Within r2SCAN+rVV10 with independent particles and HSE06's gap, CsAlS2 (C2/c) is found to have an Abbe coefficient of 26.8, a variation of the optical absorption onset with polarisation of 0.20 eV, an IPA optical dielectric constant of 3.94, a theoretical maximum solar cell efficiency for a film 500 nm thick of 0.0 % and an α at λ = 589 nm of 0.00 per μm.
Pd2Ge (Pnma) was studied in r2SCAN, where its D_calc equals 10.46 g/cm^3, its energy relative to the most stable decomposition products equals -59 meV atom⁻¹, its cohesive energy per atom equals 4.54 eV/atom and its D(EF) equals 0.21 per eV per atom. In the lab, Pd2Ge (Fe2P type, P-62m) shows a density of 10.69 g/cm³ (X-ray density).